Computed values

DFT-r2SCAN predicts that Be on In's site next to a vacancy of P in zinc-blende InP in F-43m (charge +2) has an average partial charge from Bader analysis of 3 phosphorus atoms 2.8 Å away from the defect center of -1.15 e, an average partial charge from Bader analysis of 3 indium atoms 3.9 Å away from the defect center of 0.76 e, an average partial charge from Bader analysis of 6 indium atoms 4.2 Å away from the defect center of 0.83 e, an average partial charge from Bader analysis of 2 phosphorus atoms 4.5 Å away from the defect center of -0.80 e, an average partial charge from Bader analysis of 2 indium atoms 4.9 Å away from the defect center of 0.82 e and a Bader atomic charge at a single In site (distance to defect centre: 5.0 Å) of 0.82 e.